Computed values

Ru(0001), with a quarter layer of O in hcp hollows (2×2), C atom (bonded to 3 H and N; C-N 1.42 Å; one of 2 alike) of intact adsorbed ZrCp(NMe2)3, coverage 0.99 per nm² | r²SCAN ΔSCF on r²SCAN+rVV10 geometries (remark: its lab check passed, but had no case like this) | BE(C 1s) relative to the Fermi edge with single-line experimental calibration: 285.04 eV
am-SiO2 with a surface OH concentration of 4.1 per nm², C atom (in a molecule with no bond to the surface; bonded to 2 O and C) of intact adsorbed tBuCOOH, at a coverage of 0.69/nm² | PBEsol ΔSCF on r²SCAN+rVV10 geometries (remark: its lab check passed, but had no case like this; one small patch, and a learned potential made the glass; the surface is metastable, as it has a lower form; less sure, as electrons probably drifted into a level that the hole pulls down) | C 1s core ionization energy (relative to the vacuum level of the surface with no adsorbate, calibrated using one experimental peak): 294.56 eV
pristine monoclinic HfO2(-111), C atom (in C3H9Si; bonded to 3 H and Si; one of 3 alike) of reacted SiMe3(NHSiMe3) (split into C3H9Si (on O) and C3H10NSi (on Hf)), at a coverage of 0.76/nm² | HSE06 ΔSCF on r²SCAN+rVV10 geometries (remark: its lab check passed, but had no case like this; other products may be lower) | C 1s core ionization energy (relative to the vacuum level of the surface with no adsorbate, calibrated using one experimental peak): 289.56 eV
bare α-Al2O3(0001), C atom (bonded to 3 H and C; one of 6 alike) of intact adsorbed SiH2(NHtBu)2, coverage 0.73 per nm² | PBEsol ΔSCF on r²SCAN+rVV10 geometries (remark: its lab check passed, but had no case like this; partly dissociated, with a bond stretched by over 18%; a bond of the surface opens) | C 1s core ionization energy (relative to the vacuum level of the surface with no adsorbate, calibrated using one experimental peak): 289.73 eV
OH/H-terminated Si(100)-(2×1) (one of each per dimer, all OH on the same side of the dimer row), C atom (in C12H33HfN4; bonded to 3 H and N; one of 4 alike) of reacted Hf(NEtMe)4 (turned into C12H33HfN4 (with H from the slab, on O)), at a coverage of 0.42/nm² | PBEsol ΔSCF on r²SCAN+rVV10 geometries (remark: its lab check passed, but had no case like this; other products may be lower) | C 1s core ionization energy (relative to the vacuum level of the surface with no adsorbate, calibrated using one experimental peak): 289.42 eV
Si0.5Ge0.5(100)-(2×1), with one H on each dimer atom, C atom (in C3H7O; bonded to 3 H and C; one of 2 alike) of reacted acetone (turned into C3H7O (with H from the slab, on Si)), coverage 0.82 per nm² | HSE06 ΔSCF on r²SCAN+rVV10 geometries (remark: one random arrangement of the alloy; other products may be lower) | C 1s core ionization energy (relative to the vacuum level of the surface with no adsorbate, calibrated using one experimental peak): 289.37 eV